Q: What does r2SCAN+rVV10 give for monoclinic Ni$_{12}$GaTe$_{20}$Cl$_3$(001) (C2/m, monoclinic) (no spin)?
A: The surface energy σ is 0.1 J m-2.

Q: What does r²SCAN give for the (21-31) surface of Ir4SnSb3 (R3) (remark: perhaps lowered by a distortion)?
A: The surface energy σ is 1.0 J m-2.

Q: What does r²SCAN give for cubic Rh$_2$InGa(221) (Fm$\bar{3}$m, cubic)?
A: The surface energy σ is 1.4 J m-2.

Task: estimate the r2SCAN+rVV10 result for orthorhombic RbDy$_2$CuS$_4$(130) (Cmcm, orthorhombic).
Answer: surface energy σ 0.6 J m-2

Q: What does r²SCAN give for monoclinic CaGa$_4$(021) (C2/m, monoclinic)?
A: The surface energy σ is 0.6 J m-2.

Task: estimate the r²SCAN result for the (11-2) surface of Zn3Ga10GeAs14 (C2).
Answer: surface energy σ 0.7 J m-2

Q: What does r2SCAN+rVV10 give for triclinic TlAgMg$_3$Te$_5$(010) (P1, triclinic)?
A: The surface energy σ is 0.5 J m-2.

Q: What does r²SCAN give for tetragonal Gd$_4$Cu$_2$O(105) (I4/mmm, tetragonal)?
A: The surface energy σ is 1.1 J m-2.

Q: What does r²SCAN give for rhombohedral HfZn(10$\bar{1}$4) (R$\bar{3}$m, rhombohedral)?
A: The surface energy σ is 1.9 J m-2.

Task: estimate the r²SCAN result for tetragonal Hf$_3$TiSi$_4$O$_{16}$(332) (P$\bar{4}$m2, tetragonal).
Answer: surface energy σ 2.2 J m-2

Q: What does r2SCAN+rVV10 give for trigonal HgAl$_2$Se$_2$(0001) (P$\bar{3}$m1, trigonal)?
A: The surface energy σ is 0.1 J m-2.

Task: estimate the r²SCAN result for cubic CuCo$_5$Se$_8$(100) (F$\bar{4}$3m, cubic).
Answer: surface energy σ 0.7 J m-2

Q: What does r²SCAN give for tetragonal CdZn$_2$F$_6$(101) (P4$_2$/mnm, tetragonal)?
A: The surface energy σ is 0.6 J m-2.

Q: What does r²SCAN give for the (001) surface of Ruddlesden-Popper Sr2HfO4 (I4/mmm)?
A: The surface energy σ is 0.9 J m-2.

Task: estimate the r²SCAN result for rhombohedral Nb$_3$WOs(11$\bar{2}$0) (R$\bar{3}$m, rhombohedral).
Answer: surface energy σ 2.9 J m-2

Q: What does r2SCAN+rVV10 give for triclinic Cd$_2$Be$_3$Se$_4$S(010) (P1, triclinic)?
A: The surface energy σ is 0.6 J m-2.